{"formula": "Ba₃SiAs₄", "sg": "#62", "xc": "r²SCAN+rVV10", "energy above hull [meV/atom]": 9, "cohesive energy [eV/atom]": 4.06, "density [g/cm³]": 5.19}
{"formula": "Ba₂CeAlS₅", "sg": "#36", "xc": "DFT-HSE06", "calculated least direct gap [eV]": 2.64}
{"formula": "Pd5TeSe12", "sg": "C2/m", "xc": "r²SCAN+rVV10", "volume [Å³/atom]": 22}
{"formula": "Ca₂CdSnCl₈", "sg": "#10", "xc": "DFT-HSE06", "calculated least direct gap [eV]": 4.44, "calculated band gap with spin-orbit coupling [eV]": 4.16, "calculated least direct gap with spin-orbit coupling [eV]": 4.37}